DFT results

In experiments on LiNbO3 (R3c), the smallest direct gap is 3.9 eV (single crystal, 298 K, direct transition), the optical gap is 3.8 eV (optical absorption) and the density is 4.64 g/cm³ (298 K). According to HSE06, ferroelectric lithium niobate in R3c, No. 161 has a calculated minimum direct band gap of 5.18 eV, a calculated band-gap energy (incl. SOC) of 5.09 eV, a ρ_calc of 4.66 g cm⁻³ and a decomposition energy ΔEd (compound minus competing phases) of -27 meV atom⁻¹.